Within RPBE//rev-vdW-DF2, the reaction Ni(tmeda)Cl2* + AlCl3* → Ni(tmeda)Cl* + AlCl4* on Al-terminated NiAl(100) (tmeda: tetramethylethylenediamine) is found to have a ΔE‡ from the separately adsorbed reactants of 0.43 eV.
Within RPBE//r2SCAN+rVV10, the reaction O(surface) + Cl2(g) → 2 Cl(surface) + 1/2 O2(g) on restructured clean m-ZrO2(001) after substituting 2 Cl for each of 0.9 O atoms per nm² (surface unit cell of 1.07 nm²) (remark: not checked against measurements) is found to have an avg. reaction energy, zero to current coverage of -1.48 eV.
Within r2SCAN on HSE06 geometries, the fluorine–hydrogen complex (F_{O}–H_{i}) in periclase (MgO) (charge +1, spin 1/2, about C3v symmetry, nucleus: O with 1 H at 1.92 Å and 6 Mg at 2.08 to 2.16 Å, 1.92 Å from the atom with the most spin, mean of 3 alike) (remark: this charge is never the stable one; in a test radical the isotropic part was over 25% off the all-electron value) is found to have a ¹⁷O Fermi contact term of -82.8 MHz and an anisotropic part b of the ¹⁷O hyperfine interaction (A∥ = a_iso + 2b) of -22.7 MHz.
A bromine atom occupying an oxygen lattice site (BrO) in YAG (Y3Al5O12) (Ia-3d, #230) was studied in r2SCAN with HSE06 band edges (remark: a further charge may be stable; a charge may not be stable; the carriers may be the host's own; this method missed its lab check), where its maximum stable charge state equals 5 e.
interstitial H in amorphous SnO2 was studied in DD-PBE0 (remark: a learned potential made the glass; not checked against measurements), where its intersite standard deviation of the (+1/-1) level position (hydride centres only in the -1 state) equals 0.28 eV.
A C atom (bonded to 1 C at 1.61 Å and 3 Si at 1.89 to 1.94 Å; 1.3 Å from the defect's centre; 1.2 Å into the 4H-SiC from the interface at the Si face (0001) of 4H-SiC) at a regular C-C bond with added 2 H (charge 0; 0.6 Å into the 4H-SiC from the interface at the Si face (0001) of 4H-SiC) in a stack of model 4 of a 4H-SiC slab with SiO2-covered polar surfaces was studied in HSE06 ΔSCF (remark: atoms' shifts narrowly missed their lab check; one small model of the interface; the named bond stays whole, and another breaks), where its ΔE_B(C 1s) relative to the same atom in the defect-free system equals -0.03 eV.
Within DFT (r2SCAN), Nb migration by the interstitial mechanism in W2C (P-31m) is found to have a QTAIM charge of Nb in the ground-state configuration of 1.36 e, a magnetic moment of Nb in the lowest-energy state of 0 Bohr magnetons, a defect relaxation volume in the ground state of 18.9 Å^3, a d_min(Nb-C) in the lowest-energy configuration of 2.15 Å and a d_min(Nb-W) in the lowest-energy configuration of 2.75 Å.
CH3CHI on CO/Rh(111) at a precoverage of 9.9 CO/nm² (1.01 nm² surface supercell) was studied in RPBE//rev-vdW-DF2 (remark: the same calculation in rev-vdW-DF2 missed its lab check on clean surfaces; the layer rearranges into a higher form than its reference, and a lower one may exist; an adsorbed state may be short-lived), where its E_form (ref. CH4(g), HI(g), H2(g)) equals 3.88 eV.